DFT results

Q: What does HSE06 give for a (0 1 0) slab of MnFe2Ga intermetallic in Immm, orthorhombic (4.0 Å film)?
A: The density of states within about 0.2 eV of the Fermi level is 0.387 states/eV per atom, the spin polarisation near the Fermi level is -4.02 % and the largest spin moment on one atom is 4.062 μB.

Task: estimate the TM result for Y4AuAl3 intermetallic in P4/mmm, tetragonal.
Answer: density of states within about 0.2 eV of the Fermi level 0.669 states/eV per atom

Q: What does HSE06 give for Zr at the Ti position (Zr_Ti) in SnB2TiO6 in R-3, rhombohedral (1 in 4)?
A: The mean distance from the doped site to its 6 nearest neighbours is 2.084 Å.

Task: estimate the HSE06 result for a (0 0 1) slab of Zr2Sn intermetallic in Pnma, orthorhombic (4.6 Å film) (remark: doubtful: it includes the strain energy of another functional's geometry).
Answer: surface energy 1.78 J/m²